Simulation summary

| crystal | symmetry | method | energy of formation [eV per atom] |
|---|---|---|---|
| RhIrPt2 | #99 | r²SCAN | -0.01 |